Within HSE06, the CsGaH4 (100) surface in #62 (film 4.9 angstroms in thickness) is found to have a valence band maximum below the vacuum level of 7.07 eV.

The (100) surface of In3GaAlSb5 in Imm2 (6.8 Å film) was studied in HSE06, where its valence band maximum below the vacuum level equals 4.95 eV.

Within LDA, the (010) surface of InAl2Sb3 in Imm2 (6.7 Å film) is found to have a valence band maximum below the vacuum level of 4.83 eV.

Within OFR2, the calcium hafnate (0001) surface in #148 (film 10.1 angstroms in thickness) is found to have a valence band maximum below the vacuum level of 4.01 eV.

Within WC, the (010) surface of K2HgCl4 in C2/m (8.3 Å film) is found to have a valence band maximum below the vacuum level of 6.28 eV.

Within vdW-DF-cx, a nanosheet of astatine in #64 (4-layer stack) is found to have a valence band maximum below the vacuum level of 5.68 eV.

A nanosheet of scandium oxychloride in #59 (1 monolayer) was studied in LDA, where its valence band maximum below the vacuum level equals 8.48 eV.

the Ga2GeTe (110) surface in #122 (film 8.4 angstroms in thickness) was studied in WC, where its valence band maximum below the vacuum level equals 4.58 eV.

The (11-20) surface of Ba2AuP in R-3m (18.5 Å film) was studied in HSE06, where its valence band maximum below the vacuum level equals 3.47 eV.

The (11-20) surface of CsNaPH in P3m1 (20.3 Å film) was studied in optB86b-vdW, where its valence band maximum below the vacuum level equals 3.07 eV.

the ordered Mg0.2Zn0.8S0.8Se0.2 (100) surface in #44 (film 7.7 angstroms in thickness) was studied in HSE06, where its valence band maximum below the vacuum level equals 6.58 eV.

the In3P2As (010) surface in #9 (film 12.6 angstroms in thickness) was studied in LDA, where its valence band maximum below the vacuum level equals 5.16 eV.

The (100) surface of YAgSe2 in P-421m (16.6 Å film) was studied in PBEsol, where its valence band maximum below the vacuum level equals 5.80 eV.

The (010) surface of Cd3ZnS3Se in Cm (10.2 Å film) was studied in optB88-vdW, where its valence band maximum below the vacuum level equals 6.11 eV.

Within r2SCAN, the (010) surface of InGaSb2 in Pmn21 (18.0 Å film) is found to have a valence band maximum below the vacuum level of 4.59 eV.

the scandium dioxide (010) surface in #12 (film 6.7 angstroms in thickness) was studied in r2SCAN, where its valence band maximum below the vacuum level equals 4.96 eV.